Calculated properties

When oxygen interstitial defect in amorphous In-Ga-Zn oxide of metal composition In:Ga:Zn = 1:2:1 (site mean) is calculated with HISS (remark: a learned potential made the glass; not checked against measurements; it may sooner change its charge at most sites; a lower hop is often missed), the lowest single-hop barrier (charge 0, the O-O bond passes to another pair of O) is 1.92 eV. We ran DD-PBE0 on oxygen vacancy in 3:1:2 amorphous In-Hf-Zn oxide (In:Hf:Zn cation ratio) (site mean) (remark: a learned potential made the glass; not checked against measurements; in r2SCAN it would probably ionise first at most sites; a larger cell would probably lower r2SCAN's barrier at most sites) and found that its lowest single-hop barrier (charge 0, the vacancy moves) is 1.33 eV. We ran HSE06 on fluorine interstitial in a-InGaZnO4 (site mean) (remark: a learned potential made the glass; not checked against measurements; a lower hop is often missed; one hop doesn't show how mobile it is) and found that its lowest single-hop barrier (charge -1, F moves to another place) is 1.08 eV. We ran HSE06 (relaxed in HSE06) on hydrogen interstitial defect in amorphous In-Ga-Sn oxide of metal composition In:Ga:Sn = 1:1:1 (site mean) (remark: a learned potential made the glass; not checked against measurements; in r2SCAN it would probably ionise first at some sites) and found that its lowest single-hop barrier (charge -1, H moves among the metals) is 0.69 eV. When a-In-Ti-O (In:Ti = 5:1) containing an H_i defect (mean over 10 sites with 3 In around the hydroxyl's O) is calculated with HSE06 (remark: a learned potential made the glass; not checked against measurements), the lowest single-hop barrier (charge +1, the proton moves to another O) is 0.80 eV. When interstitial O in amorphous In-Ga-Zn oxide (In:Ga:Zn = 5:1:6) (mean over sites) is calculated with HSE06 (remark: a learned potential made the glass; not checked against measurements; it may sooner change its charge at some sites; a lower hop is often missed), the lowest single-hop barrier (charge -2, the spare oxide ion moves on) is 0.76 eV. We ran HSE06 on substitutional F on the O site in amorphous Ga-Zn-O (Ga:Zn = 1:1) (mean over 4 sites with 2 Ga around the defect's anion) (remark: a learned potential made the glass; not checked against measurements; a lower hop is often missed; one hop doesn't show how mobile it is) and found that its lowest single-hop barrier (charge +1, F moves to another place) is 1.43 eV.